Calculated properties

r²SCAN+rVV10 gives Ge3Si3C4 (R3m) (at 2 GPa) a V/N of 12.8 Å³ per atom.